When neutral F at an interstitial site in trigonal MoNbSeTe3 (space group P3m1) (24-atom host supercell, chemical potentials taken from the elemental phases) is calculated with BEEF-vdW (remark: doubtful: it includes the strain energy of another functional's geometry), the formation energy E_f is -2.02 eV. We ran PBEsol on a neutral Ca vacancy in Ca6LaTe8 (space group I4/mmm) (30-atom cell, from the pure elements) and found that its formation energy E_f is 5.51 eV. We ran HSE06 on a neutral O self-interstitial in rhombohedral calcium titanate (space group R-3) (40-atom host supercell, chemical potentials taken from the elemental phases) and found that its formation energy E_f is 1.35 eV. We ran PET-MAD-S 1.6 (machine-learned potential) on a neutral vacant N site (site 2 of 4) in rhombohedral NbTi4CN4 (space group R3m) (40-atom host supercell, chemical potentials taken from the elemental phases) and found that its formation energy E_f is 2.56 eV. We ran HSE06 on a neutral Ca-on-Bi antisite in rhombohedral BiCaBaBr (space group R-3m) (32-atom host supercell, chemical potentials taken from the elemental phases) (remark: doubtful: it includes the strain energy of another functional's geometry) and found that its formation energy E_f is 5.51 eV. We ran PBEsol on a neutral Ag-on-Pb antisite in Cs2AgPbCl6 (space group I4/m) (40-atom cell, from the pure elements) (remark: doubtful) and found that its formation energy E_f is 2.33 eV. When a neutral Zn-on-Te antisite in trigonal ordered Cd0.75Zn0.25S0.75Te0.25 (space group P3m1) (32-atom host supercell, chemical potentials taken from the elemental phases) is calculated with r2SCAN, the formation energy E_f is 2.39 eV. We ran rev-vdW-DF2 on neutral H at an interstitial site in cubic AlCuPtTi (space group F-43m) (32-atom host supercell, chemical potentials taken from the elemental phases) (remark: doubtful: it includes the strain energy of another functional's geometry) and found that its formation energy E_f is 0.72 eV.